monoclinic CsH2N (010) in P2_1/m, No. 11, d_slab = 10.4 Å
functional: PBEsol+D3(BJ)
remark: doubtful: it includes the strain energy of another functional's geometry
surface energy: 0.26 J/m²

orthorhombic Mg2LaNbN4 in Pmn2_1, No. 31, Pr_La center, 1/4 substitution
functional: HSE06
remark: doubtful
calculated widest gap near the Fermi level: 3.510 eV

orthorhombic ScGa2N3 in Cmc2_1, No. 36
functional: GGA-PBEsol
formation energy: -0.94 eV per atom

SrMg3Cu8 in P3m1, Mn substituting for Mg (next to 12 Cu and 4 Mg), 1 in 9
functional: HSE06
density of states within about 0.4 eV of the Fermi level: 0.296 states/eV per atom
spin polarisation near the Fermi level: -8.95 %
net spin moment of the cell: 4.693 μB
largest spin moment on one atom: 4.606 μB

tetragonal IrAu8 (110) in I4/mmm, No. 139, d_slab = 12.2 Å
functional: BEEF-vdW
density of states within about 0.2 eV of the Fermi level: 0.518 states/eV per atom

monoclinic Rh2In9 in P2_1/c, No. 14, Pt_Rh center, 1/8 substitution
functional: GGA-PBEsol
density of states within about 0.4 eV of the Fermi level: 0.349 states/eV per atom

tetragonal Ni5InTe in P4/mmm, No. 123, Ni_Te^{0} center, 28-atom supercell, elemental reference states
functional: r²SCAN
formation energy: 1.93 eV

monoclinic ordered In0.25Ga0.75As in Pm, No. 6, Ge_As center (site 3 of 4), 1/16 substitution
functional: BEEF-vdW
remark: doubtful: it includes the strain energy of another functional's geometry
substitution energy: 1.10 eV